Computed values

Calculations on a neutral S vacancy (site 2 of 3) in a sheet of FeNb2S6 (27-atom cell) with PBEsol yield a work function Φ of 5.59 eV. Calculations on a triclinic WCuO4(110) slab (6.9 Å film) with LDA (remark: not the ground state; doubtful) yield a work function Φ of 6.71 eV. With HSE06, we obtain for the (11-20) surface of BaPdZnAl [R3m] (4.4 Å film) a work function Φ of 3.04 eV. Calculations on Ta substituting for Zr in a sheet of ZrTiSe2Te2 (1 in 12) with LDA (remark: doubtful) yield a work function Φ of 5.03 eV. With r2SCAN+rVV10, we obtain for a Sr2Sb(100) slab [No. 139] (12.4 Å film) a work function Φ of 2.67 eV. Calculations on a Pd2AsTe(100) slab [No. 14] (8.1 Å film) with HSE12s yield a work function Φ of 4.91 eV. With HSE06, we obtain for a La3B4(100) slab [No. 71] (4.8 Å film) a work function Φ of 2.46 eV. With r2SCAN+rVV10, we obtain for an Al5AgW2Ti(010) slab [No. 42] (20.2 Å film) a work function Φ of 4.52 eV. With HSE06, we obtain for a NiRuHfSi2(100) slab [No. 119] (5.7 Å film) a work function Φ of 4.52 eV. Calculations on an Au6Zr2Sc(010) slab [No. 12] (7.7 Å film) with r2SCAN+SOC yield a work function Φ of 4.45 eV. Calculations on a (101) thin film of Pd4Si (about 9 Å thick, with Pt for the outermost Pd) with HSE06 yield a work function Φ of 5.08 eV. With PBEsol, we obtain for a Fe3Mn(110) slab [No. 123] (5.9 Å film) (remark: doubtful) a work function Φ of 4.96 eV. Calculations on a (101) thin film of Al4Pt4Ba (about 8 Å thick (on the ordered crystal's own axes), with Zn for the outermost Al) with HISS+SOC yield a work function Φ of 4.27 eV. With LDA, we obtain for the (001) surface of InSn3Bi [P21/m] (8.7 Å film) a work function Φ of 4.49 eV. With HSE06, we obtain for a Nb3TiC3(11-20) slab [No. 160] (4.6 Å film) a work function Φ of 3.57 eV. Calculations on a HfPo(10-10) slab [No. 194] (9.6 Å film) with TASK (remark: doubtful: the cells may differ in a second way, such as a distortion that only some of them made, so their differences needn't come from the stated change) yield a work function Φ of 3.50 eV.